Calculations on a 4-atom Nb cluster on monolayer 1T-HfS2 (lowest flat-lying form) with r2SCAN+rVV10 (remark: the flat form isn't level) yield a minimum intra-cluster Nb-Nb bond length of 2.39 Å, a d_min(S_surf) of 2.44 Å, a Q_Bader of the cluster of 2.35 e, a Hirshfeld-partitioned net spin moment on the supported cluster of 0.0 Bohr magnetons and a binding energy of the cluster to the surface, relative to the free cluster in the same frozen geometry (positive if bound) of 8.35 eV.

With rev-vdW-DF2, we obtain for an ordered monolayer of the silanetriol C11H26O4Si (O-H* + R-Si(OH)3 → O-Si(OH)2R* + H2O, R = 11-hydroxyundecyl) on 4H-SiC(0001), with one OH on each top Si atom (3.49 molecules per nm², 2 per cell) (remark: not checked against measurements; on the hexagonally stacked one of this polytype's two terraces; the silanes aren't cross-linked) an average reaction energy per adsorbate (uncoated surface and gas as reference, negative = favourable) of -1.31 eV and a reaction energy per unit area relative to the uncoated surface and gas-phase molecules (negative = favorable) of -4.6 eV/nm².